Calculations on the reaction Hf(OtBu)4 → C16H35HfO4* + H* (by C-H scission; Hf(OtBu)4 = tetrakis(tert-butoxo)hafnium) at a full inhibitor layer of acetic acid (bound by AcOH → C2H3O2* + ½ H2; 7.6 per nm²), less one molecule per cell, on clean Ru(0001) (1.57 nm² surface unit cell) with r2SCAN+rVV10 yield a net Bader charge of the reacting Ru atom at the TS of 0.14 e, a net Bader charge of the reacting C atom at the TS of -0.20 e and a net Bader charge of the reacting H atom at the TS of -0.08 e.